DFT results

## low-density a-InGaZnO$_4$ model with ρ = 5.24 g·cm⁻³, Ga atom (neighbours O at 1.85, 1.92, 1.99 and 2.00 Å; H at 1.65 Å; nearest metal In at 3.08 Å; 1.65 Å from the defect) at interstitial H (charge -1; as H on metal; nearest metals Ga at 1.6 Å, In at 2.0 Å, Ga at 2.9 Å, Ga at 3.1 Å and Ga at 3.1 Å)
HSE06 on r2SCAN geometries results
remark: such values missed their lab check; a learned potential made the glass; usually not the lowest form at this charge
⁷¹Ga quadrupolar coupling constant C_Q: -7.7 MHz
electric field gradient asymmetry parameter: 0.79

## a-InGaZnO (In:Ga:Zn = 2:3:1), Ga atom (bonded to 5 O; to 4 O without the defect; 2.96 Å from the defect) at interstitial H (charge -1; as H on metal; nearest metals Zn at 1.6 Å, Ga at 1.9 Å, Zn at 2.3 Å, Ga at 2.8 Å and Ga at 3.0 Å)
LAK on r2SCAN geometries results
remark: such values missed their lab check; a learned potential made the glass; usually not the lowest form at this charge
⁷¹Ga quadrupolar coupling constant C_Q: -20.4 MHz

## amorphous indium-gallium oxide (1:1 In:Ga), Ga atom (bonded to 4 O; 3.67 Å from the defect) at interstitial H (charge +1; as a hydroxyl; nearest metals In at 2.7 Å, In at 2.7 Å, Ga at 2.8 Å, In at 2.8 Å and In at 2.9 Å)
DFT (r2SCAN) results
remark: such values missed their lab check; a learned potential made the glass; includes a lasting rearrangement of the glass
⁷¹Ga quadrupolar coupling constant C_Q: -12.0 MHz
electric field gradient asymmetry parameter: 0.47

## amorphous indium-gallium oxide (1:2 In:Ga), Ga atom (bonded to 6 O; 3.60 Å from the defect) at interstitial H (charge +1; as a hydroxyl; nearest metals Ga at 2.4 Å, In at 2.5 Å, Ga at 2.6 Å, In at 2.7 Å and Ga at 2.8 Å)
LAK on r2SCAN geometries results
remark: such values missed their lab check; a learned potential made the glass
⁷¹Ga quadrupolar coupling constant C_Q: -26.1 MHz